## tetragonal TiCuGeAs (space group P4/nmm)
GGA-PBE results
calculated density: 6.96 g/cm^3
formation energy ΔEcp relative to the most competing phases: 45 meV/atom
E_coh: 4.30 eV atom⁻¹
total density of states (TDOS) at EF: 0.23 per eV per atom

## tetragonal Mn10Ir16P3 (space group I4/mmm)
r²SCAN results
calculated density: 15.42 g/cm^3
formation energy ΔEcp relative to the most competing phases: 23 meV/atom
E_coh: 5.84 eV atom⁻¹
total density of states (TDOS) at EF: 0.48 per eV per atom

## hexagonal CoRuP (space group P-62m)
r²SCAN results
calculated density: 9.09 g/cm^3
formation energy ΔEcp relative to the most competing phases: 38 meV/atom
E_coh: 5.26 eV atom⁻¹
total density of states (TDOS) at EF: 0.58 per eV per atom

## orthorhombic K3HgI5 (space group Cmc2_1)
r²SCAN+rVV10 results
calculated density: 3.93 g/cm^3
E_coh: 2.39 eV atom⁻¹

## orthorhombic K2LiBi (space group Cmcm)
r²SCAN results
calculated density: 3.26 g/cm^3
E_coh: 1.95 eV atom⁻¹

## orthorhombic HgTaS3 (space group Cmcm)
r²SCAN results
calculated density: 7.73 g/cm^3
formation energy ΔEcp relative to the most competing phases: 137 meV/atom
E_coh: 4.13 eV atom⁻¹
total density of states (TDOS) at EF: 0.36 per eV per atom

## cubic Li2AgSn (space group Fm-3m)
GGA-PBE results
calculated density: 5.74 g/cm^3
formation energy ΔEcp relative to the most competing phases: 61 meV/atom
E_coh: 2.54 eV atom⁻¹
total density of states (TDOS) at EF: 0.30 per eV per atom

## Cu2O3 (space group R-3c)
r²SCAN results
calculated density: 6.21 g/cm^3
E_coh: 3.82 eV atom⁻¹

## monoclinic CoMnO4 (space group C2/c)
r²SCAN+U results
calculated density: 4.66 g/cm^3

## tetragonal Mg6SiSb2Te (space group P-4m2)
GGA-PBE results
calculated density: 3.20 g/cm^3
formation energy ΔEcp relative to the most competing phases: 12 meV/atom
E_coh: 2.54 eV atom⁻¹

## monoclinic LiAsO3 (space group C2/c)
r²SCAN results
calculated density: 3.72 g/cm^3
formation energy ΔEcp relative to the most competing phases: 27 meV/atom
E_coh: 4.28 eV atom⁻¹
measured: density 3.66 g/cm³ (single crystal, pycnometry)

## orthorhombic ScMnNiSb2 (space group I2_12_12_1)
r²SCAN results
calculated density: 6.39 g/cm^3
formation energy ΔEcp relative to the most competing phases: 114 meV/atom
E_coh: 3.97 eV atom⁻¹
total density of states (TDOS) at EF: 0.35 per eV per atom